compound  system  functional  remark  result
polar orthorhombic (Pca21) HfO2 with Ce on 6.25% of the cation sites  (111) film at -3% biaxial strain, one quasi-random Hf30Ce2O64 cell, lowest unconstrained path found for polarization reversal in 32 formula units  HSE06 on r2SCAN+rVV10 geometries  not checked against measurements; the path passes a structure below both polar states; the saddle is unconfirmed  polarization switching barrier 6.9 meV per formula unit
amorphous InGaZnO4 of low density (5.24 g/cm³)  O atom (bonded to 2 In and 2 Ga at 1.89 to 2.63 Å), defect-free, quenched sample 4  r2SCAN with semicore states  such values missed their lab check; a learned potential made the glass  ¹⁷O quadrupole coupling C_Q (eQV_zz/h) 2.54 MHz